DFT results

At the r²SCAN+rVV10 level, GeSiSn2 (Cm) (remark: doubtful: it includes the strain energy of another functional's geometry) shows an energy relative to the composition-weighted average of GeSi3 and GeSn3 in their Cmme forms of 75.75 meV/atom. At the PET-OMat-S (machine-learned potential) level, AlNaSe2 (C2/c) shows an atomic volume of 26.3 Å³/atom. At the PBEsol level, KLi2Sb (Amm2) shows a mass density of 2.494 g cm⁻³, a mean NN distance of 2.790 Å and a lattice parameter c of 8.155 Å. At the PBEsol level, Cd2Zn5S7 (R3m) shows a bulk modulus B of 72 GPa. At the SevenNet-0 (machine-learned potential) level, GaO4Sr2 (I4/mmm) shows a bulk modulus B of 110 GPa. At the AM05 level, Bi3In5P2 (I-4m2) (remark: doubtful: it includes the strain energy of another functional's geometry) shows an E_f of 0.01 eV/atom. According to B1WC, F8MgSrZn2 (Cmmm) ((001) in-plane biaxial strain of +0.8%) has a calculated band-gap energy of 6.71 eV. According to HSE06, AgPdGa (P-6m2) (on the lattice of MgPdGa) has a calculated band-gap energy of 0.00 eV. According to SCAN+rVV10, C4Ge3Ti (R3m) has a calculated direct gap Eg,dir of 1.948 eV. According to PBEsol, O8Ta2W (Cm) (fixed V2WO8 cell) has a calculated band-gap energy of 1.90 eV. At the r2SCAN level, Cu4RuTa (F-43m) shows a lowest ω_opt(Γ) (< 0 if imaginary) of 112.0 cm-1. According to PBEsol+SOC, Nb2Se3Te (P-6m2) has a calculated band-gap energy of 0.00 eV.